Computed values

tetragonal CaYFe2O5 (calcium yttrium iron oxide) (space group #123) by PBEsol => incompressibility 130 GPa
orthorhombic ZrNbMo2Si2 (zirconium niobium molybdenum silicide) (space group #31) by r2SCAN => incompressibility 205 GPa
trigonal SnGeS3 (space group #162) by r2SCAN+rVV10 => incompressibility 33 GPa
MgGaSiN3 (space group Cc) by MACE-MPA-0 (machine-learned potential) => incompressibility 162 GPa
V6AgAu (space group Pm-3) by PET-MAD-S 1.6 (machine-learned potential) => incompressibility 173 GPa
triclinic Cd2Sn2HgTe5 (cadmium tin mercury telluride) (space group #2), P-1-ordered, unlike-pair fraction 56% by PET-OMAD-S (machine-learned potential) => incompressibility 50 GPa
tetragonal Al4CN2Se (space group #121) by HSE06 => incompressibility 151 GPa
orthorhombic La-Rh-Ag compound La4RhAg3 (space group #25) by PET-MAD-S 1.6 (machine-learned potential) => incompressibility 50 GPa